Computed values

Task: estimate the PBEsol ΔSCF on r2SCAN+rVV10 geometries result for a C atom (in C3H9Si; bonded to 3 H and Si; one of 3 alike) of the adsorbed product of the step SiHMe3 → SiMe3* + H* on clean Cu(111) (coverage 1.14 per nm²) (remark: its lab check passed, but had no case like this; the product may have lower forms).
Answer: C 1s core-level binding energy relative to EF (calibrated against one experimental peak) 283.57 eV

Task: estimate the HSE06 ΔSCF on r2SCAN+rVV10 geometries result for a C atom (bonded to 3 C and Pt) of intact adsorbed Pt(MeCp)Me3 on amorphous Al2O3 with 7.2 F per nm² (coverage 0.90 per nm²) (remark: its lab check passed, but had no case like this; one small patch, and a learned potential made the glass; the surface is metastable, as it has a lower form).
Answer: C 1s core ionization energy (relative to the vacuum level of the surface with no adsorbate, calibrated using one experimental peak) 291.45 eV

Task: estimate the r2SCAN ΔSCF on r2SCAN+rVV10 geometries result for a C atom (in C8H21N2Si; bonded to 3 H and C; one of 3 alike) of reacted SiH2(NEt2)2 (split into C8H21N2Si (on W) and H (on W)) on clean W(110) (coverage 0.67 per nm²) (remark: its lab check passed, but had no case like this; other products may be lower; the hole is probably overscreened in this small cell; a charge-transfer final state, so the main line may lie higher).
Answer: C 1s core-level binding energy relative to EF (calibrated against one experimental peak) 285.59 eV

Task: estimate the RPBE ΔSCF on r2SCAN+rVV10 geometries result for a C atom (in C4H12NSi; bonded to 3 H and C; one of 2 alike) of the adsorbed product of the step N-H* + SiH2(NEt2)2 → N-SiH2(NEt2)* + HNEt2 on (111) surface of TiN with a full NH overlayer where the next nitrogen layer would lie (coverage 1.08 per nm²) (remark: its lab check passed, but had no case like this; an idealized termination; the product may have lower forms; the hole is probably overscreened in this small cell; a charge-transfer final state, so the main line may lie higher).
Answer: C 1s core-level binding energy relative to EF (calibrated against one experimental peak) 286.19 eV

Task: estimate the PBEsol ΔSCF on r2SCAN+rVV10 geometries result for a C atom (bonded to 3 H and O) of intact adsorbed MeOH on clean Pt(111) (coverage 0.94 per nm²).
Answer: C 1s core-level binding energy relative to EF (calibrated against one experimental peak) 285.59 eV

Q: What does RPBE ΔSCF on r2SCAN+rVV10 geometries give for a C atom (bonded to 3 H and C; one of 3 alike) of intact adsorbed dicobalt hexacarbonyl tert-butylacetylene on adsorbate-free cubic-phase TaN(100) with structural distortion (coverage 0.65 per nm²) (remark: its lab check passed, but had no case like this; the thin slab distorts; the surface is metastable, as it has a lower form; a lower magnetic state wasn't used; partly dissociated, with a bond stretched by over 18%; the slab is probably too thin, so it may be 0.4 eV off; the hole is probably overscreened in this small cell; a charge-transfer final state, so the main line may lie higher)?
A: The C 1s core-level binding energy relative to EF (calibrated against one experimental peak) is 284.70 eV.

Q: What does HSE06 ΔSCF on r2SCAN+rVV10 geometries give for a C atom (bonded to H, 2 C and O) of intact adsorbed AlMe2(OiPr) on Si(100)-(2×1), with one F on each dimer atom (coverage 0.85 per nm²) (remark: its lab check passed, but had no case like this; at best metastable, as a reacted form is lower; less sure, as electrons probably drifted into a level that the hole pulls down)?
A: The C 1s core ionization energy (relative to the vacuum level of the surface with no adsorbate, calibrated using one experimental peak) is 293.03 eV.

Q: What does PBEsol ΔSCF on r2SCAN+rVV10 geometries give for a C atom (in C4HF6; bonded to H, F and 2 C) of reacted hexafluorobutadiene (turned into C4HF6 (with H from the slab, on Hf and O)) on hydroxylated (001) face of monoclinic-phase HfO2 bearing 7.6 bridging OH groups per square nanometer (coverage 0.95 per nm²) (remark: its lab check passed, but had no case like this; other products may be lower)?
A: The C 1s core ionization energy (relative to the vacuum level of the surface with no adsorbate, calibrated using one experimental peak) is 292.77 eV.